r2SCAN+rVV10 gives interstitial Pt in In3AlAs4 (space group P-43m) (an ordered alloy) a platinum Bader net charge at a total defect charge of +1 of -0.66 e and a platinum Bader net charge at a total defect charge of 0 of -0.85 e.
DFT-r2SCAN predicts that Mg-site Pt (Pt(Mg)) in MgAl₂O₄ spinel (space group Fd-3m, no. 227) has a platinum Bader net charge at a total defect charge of +3 of 1.72 e, a platinum Bader net charge at a total defect charge of +2 of 1.45 e, a platinum Bader net charge at a total defect charge of +1 of 1.24 e, a platinum Bader net charge at a total defect charge of 0 of 0.89 e, a platinum Bader net charge at a total defect charge of -1 of 0.36 e and a platinum Bader net charge at a total defect charge of -2 of -0.32 e.
DFT-r2SCAN gives Zr-site Pt (Pt(Zr)) in ordered Hf₀.₅Zr₀.₅O₂ (space group P2₁, no. 4) (alloy with an ordered atomic arrangement) a platinum Bader net charge at a total defect charge of +3 of 1.84 e, a platinum Bader net charge at a total defect charge of +1 of 1.79 e, a platinum Bader net charge at a total defect charge of 0 of 1.61 e, a platinum Bader net charge at a total defect charge of -1 of 1.30 e, a platinum Bader net charge at a total defect charge of -2 of 0.88 e and a platinum Bader net charge at a total defect charge of -4 of 0.01 e.
DFT-r2SCAN gives Sr-site Pt (Pt(Sr)) in cubic SrTiO₃ (remark: this charge state isn't settled) a platinum Bader net charge at a total defect charge of +6 of 1.84 e, a platinum Bader net charge at a total defect charge of +5 of 1.66 e, a platinum Bader net charge at a total defect charge of +1 of 1.20 e and a platinum Bader net charge at a total defect charge of 0 of 0.78 e.